Ta₂VSi₂Ge (Cmmm) was studied in PBEsol (remark: without LO-TO splitting), where its highest phonon wavenumber at q = 0 (without LO–TO splitting) equals 419 cm-1. Within HSE06, Ti₃WRu₄ (Pmmm) is found to have a volume of 14.3 Å^3/atom. MgCdZn5S7 (R3m) was studied in HSE06, where its lowest zone-center optical phonon frequency (negative if imaginary) equals 31.04 cm-1. Within r2SCAN+SOC, HfGeS₂ (R3̄m) is found to have a volume of 22.2 Å^3/atom. Within r2SCANh, manganese(II) oxide (MnO) (Cmc2₁) (remark: doubtful: it relaxed to a cell whose proportions differ from the given one's by over 8%) is found to have a magnetic moment per atom of 0.00 μB/atom. Within PBEsol, ZrSn₂GeO₈ (I4̄) is found to have a volume of 10.9 Å^3/atom. KBr₂Cl (R3̄m) was studied in LDA, where its hole effective mass (harmonic mean over directions) equals 1.668 m_0, its maximum zone-centre vibrational frequency of the computational cell equals 221.5 cm-1 and its KBr₃–KCl₃ mixing energy (R3̄m endmembers as reference) equals 62.17 meV atom⁻¹. Ti₂Ni (I4/mmm) ((001) plane strained biaxially by +2.4%) was studied in PBEsol, where its calculated bandgap equals 0.00 eV. Within EDIP (force field), 27R-silicon carbide ((0001) plane strained biaxially by -1.6%) is found to have a strain energy per atom of 8.668 meV atom⁻¹ and an avg. in-plane stress (+ = tension) of -8.528 GPa. Within r2SCAN, AgTlSe (Pnma) ((010) plane strained biaxially by -1.6%) is found to have a strain energy per atom of 1.815 meV atom⁻¹ and an avg. in-plane stress (+ = tension) of -0.745 GPa. Within r2SCAN, BaAuZn₂ (R3̄m) (remark: without LO-TO splitting) is found to have a highest phonon wavenumber at q = 0 (without LO–TO splitting) of 160 cm-1. VMoIrAu (Pmmm) was studied in r2SCAN, where its ΔH_f equals -0.10 eV/atom. Within r2SCAN, Zr₂CrAu (Fm3̄m) (remark: doubtful: a missing or small moment may come from starting with too little spin, or none) is found to have an electronic density of states near the Fermi level (within about 0.2 eV) of 0.932 states/eV per atom and a Fermi velocity averaged over the Fermi surface of 3.247 10⁵ m/s. Within r2SCAN, KNa₃SiCN₄ (Cm) (remark: doubtful) is found to have a hole effective mass (harmonic mean over directions) of 3.189 m_0. Within PET-MAD-S 1.6 (machine-learned potential), IrGe (P213) is found to have a G_Hill of 59.24 GPa, a VRH-averaged elastic modulus E of 160.8 GPa, a C11 of 259.6 GPa, a C12 of 152.5 GPa, a C44 of 63.37 GPa and a Hill-averaged Poisson ratio of 0.358. Within PBEsol0+SOC, MgCd₂STe₂ (C2) is found to have a volume of 26.8 Å^3/atom. SrRu2SiP (I4mm) was studied in rev-vdW-DF2, where its electronic density of states near the Fermi level (within about 0.4 eV) equals 0.451 states/eV per atom. KGeO₆I (P312) (uniaxial strain ε = -1.2% along [11̄00]) was studied in PBEsol0, where its calculated smallest direct gap equals 5.867 eV, its strain energy per atom equals 1.083 meV atom⁻¹ and its uniaxial stress (tension positive) equals -2.000 GPa. Within r2SCAN, HfTiN₂ (R3̄m) is found to have a cell length a of 3.119 Å, a cell length c of 15.11 Å, a density ρ of 9.956 g/cm^3, a mean distance to the closest neighbouring atom of 2.186 Å and a mean interatomic distance between hafnium and its 6 nearest neighbouring atoms of 2.221 Å. Within r2SCAN, AlGeSb (P3̄m1) is found to have a ΔH_f of -0.03 eV/atom. Within PBEsol, CaMgH₂N₂ (Pnnm) is found to have a polycrystalline shear wave velocity of 4.587 km/s and a Debye temperature derived from elastic moduli of 720.5 K. ScNbMoGa (P4mm) was studied in PET-OMat-S (machine-learned potential), where its G_Hill equals 53.49 GPa, its VRH-averaged elastic modulus E equals 139.4 GPa, its C11 equals 202.4 GPa, its C12 equals 103.3 GPa, its C13 equals 76.89 GPa and its C33 equals 157.5 GPa. Ti2VSi2Ge (Cmmm) was studied in LDA, where its electronic density of states near the Fermi level (within about 0.2 eV) equals 0.643 states/eV per atom. Within PBEsol, BeZn3SeTe3 (Amm2) is found to have a m_e* of 0.12 m_0.